DFT results

Sr<sub>5</sub>S<sub>4</sub>Te (space group I4/m, No. 87) / DFT (r2SCAN) / density 3.890 g/cm³ / mean distance to the nearest neighbour 2.988 Å / lattice constant a 9.762 Å / lattice constant c 6.217 Å / mean distance from S to its 6 nearest neighbours 3.071 Å
LuKO<sub>2</sub> (lutetium potassium oxide) (space group R-3m, No. 166) / hybrid DFT (HSE06) / density 5.681 g/cm³ / mean distance to the nearest neighbour 2.306 Å / lattice constant a 3.433 Å / lattice constant c 21.14 Å / mean distance from the K site to its 2 nearest neighbours 2.420 Å
Ga3BP3Sb (space group Amm2) / DFT (r2SCAN) / density 4.571 g/cm³ / mean distance to the nearest neighbour 2.208 Å / lattice constant a 3.818 Å / lattice constant b 7.608 Å / lattice constant c 10.87 Å / mean distance from the Ga site to its 4 nearest neighbours 2.399 Å
strontium bromoiodide (space group Pnma, No. 62) / DFT (r2SCAN) / density 4.809 g/cm³ / mean distance to the nearest neighbour 3.286 Å / lattice constant a 8.507 Å / lattice constant b 4.864 Å / lattice constant c 9.828 Å / mean distance from Sr to its 9 nearest neighbours 3.400 Å
SrGa<sub>3</sub>Al intermetallic (space group I4mm, No. 107) / DFT (r2SCAN) / density 5.056 g/cm³ / mean distance to the nearest neighbour 2.743 Å / lattice constant a 4.444 Å / lattice constant c 10.77 Å / mean distance from the Sr site to its 16 nearest neighbours 3.441 Å
Ca<sub>2</sub>AgAlTe<sub>4</sub> (calcium silver aluminum telluride) (space group I-42m, No. 121) / DFT (r2SCAN) / density 4.036 g/cm³ / mean distance to the nearest neighbour 2.769 Å / lattice constant a 6.642 Å / lattice constant c 13.53 Å / mean distance from the Ca site to its 4 nearest neighbours 3.046 Å
elpasolite AlKCs<sub>2</sub>F<sub>6</sub> / hybrid DFT (HSE06) / density 4.139 g/cm³ / mean distance to the nearest neighbour 2.183 Å / lattice constant a 8.944 Å / mean distance from the Al site to its 6 nearest neighbours 1.830 Å
Pd<sub>3</sub>TeSe<sub>5</sub> (space group R3, No. 146) / r2SCAN+D3(BJ) / density 7.569 g/cm³ / mean distance to the nearest neighbour 2.544 Å / lattice constant a 6.574 Å / lattice constant c 14.80 Å / mean distance from the Pd site to its 6 nearest neighbours 2.554 Å
Bi2In2SO5 (space group P1) / DFT (r2SCAN) / density 7.653 g/cm³ / mean distance to the nearest neighbour 2.174 Å / lattice constant a 5.842 Å / lattice constant b 5.925 Å / lattice constant c 6.094 Å / mean distance from O to its 4 nearest neighbours 2.352 Å
HfV<sub>3</sub>Pt<sub>4</sub> intermetallic (space group I4mm, No. 107) / DFT (r2SCAN) / density 14.95 g/cm³ / mean distance to the nearest neighbour 2.606 Å / lattice constant a 4.612 Å / lattice constant c 11.61 Å / mean distance from Hf to its 10 nearest neighbours 2.787 Å / mean distance from V to its 10 nearest neighbours 2.754 Å
Pd<sub>3</sub>TeS<sub>3</sub>Se<sub>2</sub> (space group P3m1, No. 156) / r2SCAN+D3(BJ) / density 6.818 g/cm³ / mean distance to the nearest neighbour 2.480 Å / lattice constant a 3.712 Å / lattice constant c 14.30 Å / mean distance from the Pd site to its 6 nearest neighbours 2.496 Å
Sn<sub>2</sub>InCu<sub>3</sub>Au<sub>3</sub>Pd<sub>3</sub> (space group P-1, No. 2) / DFT (PBEsol) / density 12.69 g/cm³ / mean distance to the nearest neighbour 2.746 Å / lattice constant a 5.527 Å / lattice constant b 5.673 Å / lattice constant c 6.918 Å / mean distance from In to its 12 nearest neighbours 2.825 Å